monoclinic ICl (space group P2₁/c, no. 14); r2SCAN + SOC; r2SCAN gap with the coupling 1.84 eV
monoclinic Rb₄SnO₃ (space group Cc, no. 9); r2SCAN+rVV10; hole mass (along b) 1.8 m_e; hole mass (along [101]) 3.5 m_e; hole mass (at 3° from [10−1]) 13 m_e
monoclinic V₃Sb(PO₄)₄ (space group Pm, no. 6); r2SCAN+U; magnetisation 0.23 T
monoclinic PdPtIn (space group P2₁/m, no. 11); r²SCAN; states at the Fermi level 0.40 per eV per atom